First-principles data

| crystal | symmetry | theory | inverse range of the screening [Å⁻¹] |
|---|---|---|---|
| Cd5Te4Se | I-4 | a fit to the RPA's screening (on r2SCAN's bands) | 1.14 |